DFT results

MgNi9Y2 (R3m) was studied in HSE06 (remark: doubtful: it includes the strain energy of another functional's geometry), where its enthalpy of formation equals -0.34 eV atom⁻¹.

FeIn3 (P42/mnm) was studied in r2SCAN+rVV10 (remark: doubtful: a missing or small moment may come from starting with too little spin, or none), where its enthalpy of formation equals 0.14 eV atom⁻¹.

AsBiTe (Pnma) was studied in HSE06 (remark: doubtful: it includes the strain energy of another functional's geometry), where its enthalpy of formation equals -0.05 eV atom⁻¹.

Within AM05, OsIn2 (Fddd) (remark: doubtful: it includes the strain energy of another functional's geometry) is found to have an enthalpy of formation of 0.38 eV atom⁻¹.